When ordered TiZrGe0.5Si0.5 (space group P4mm, #99) is calculated with rev-vdW-DF2 (remark: doubtful: it includes the strain energy of another functional's geometry), the formation energy from the elements is -0.4 eV atom⁻¹.
We ran MS2 on CsMgBeCl5 (space group P1, #1) (remark: doubtful: it includes the strain energy of another functional's geometry) and found that its formation energy from the elements is -1.9 eV atom⁻¹.
When ZrInSn2 (space group P4/mmm, #123) is calculated with HSE06, the formation energy from the elements is -0.1 eV atom⁻¹.
We ran r2SCAN on Ti4TaCu3 (space group P4/mmm, #123) and found that its formation energy from the elements is 0.0 eV atom⁻¹.
When Cs2SnS2O8 (space group R-3m, #166) is calculated with LDA, the formation energy from the elements is -2.0 eV atom⁻¹.
We ran PBEsol on In4GaNAs4 (space group I-4, #82) and found that its formation energy from the elements is -0.1 eV atom⁻¹.
When La3CuN (space group P4/mmm, #123) is calculated with HSE06 (remark: doubtful: it includes the strain energy of another functional's geometry), the formation energy from the elements is -0.6 eV atom⁻¹.
We ran HSE06+D3(BJ) on Ge4SF6 (space group R3, #146) and found that its formation energy from the elements is -1.7 eV atom⁻¹.